| crystal | system | theory | remark | reaction energy of the conversion [eV] |
|---|---|---|---|---|
| bare amorphous Al2O3 | reaction Al* + NbF5(g) → [1 Nb in Al's place, with 2 F adsorbed]* + AlF3(g) at a top Al atom (originally bonded to 3 O), 1.11 nm² cell | rev-vdW-DF2//r2SCAN+rVV10 | not checked against measurements; one patch of a glass that a learned potential made | -1.52 |